Computed values

According to optB88-vdW//rev-vdW-DF2, CH3CH2OH on (0001)-oriented ruthenium with a preadsorbed MeCp density of 1.9 × 10¹⁴ cm⁻² (periodic surface cell of 1.59 square nanometres) (remark: the same calculation in rev-vdW-DF2 missed its lab check on clean surfaces; the clean surface's cell may differ in width) has an E_ads − E_ads(clean surface), positive if weaker of 0.06 eV.

According to r²SCAN+rVV10//rev-vdW-DF2, COOH on (211)-oriented iridium with a preadsorbed MeCp density of 1.6 × 10¹⁴ cm⁻² (periodic surface cell of 1.82 square nanometres) (remark: the same calculation in rev-vdW-DF2 missed its lab check on clean surfaces; the clean surface's cell may differ in width) has an E_ads − E_ads(clean surface), positive if weaker of -0.01 eV.

According to r²SCAN+rVV10//rev-vdW-DF2, (CH3)3CNH2/Mo(110) with 2.3 acac nm⁻² preadsorbed (1.75 nm² cell, acac: acetylacetonate) (remark: the same calculation in rev-vdW-DF2 missed its lab check on clean surfaces; the layer has a lower arrangement that the search missed; the clean surface's cell may differ in width) has an E_ads − E_ads(clean surface), positive if weaker of 0.42 eV.